{"formula": "diamond cubic silicon", "sg": "Fd-3m", "case": "O–vacancy defect pair (O_i–V_Si), charge +1, spin 1/2, about C2v symmetry, nucleus: Si with 4 Si at 2.33 to 2.38 Å, 2.33 Å from the atom with the most spin, mean of 2 alike", "xc": "DD-PBE0 on HSE06 geometries", "remark": "the isotropic part lacks core polarization", "isotropic ²⁹Si hyperfine coupling a [MHz]": 6.26, "axial ²⁹Si hyperfine coupling b (A∥ = a + 2b) [MHz]": 0.62}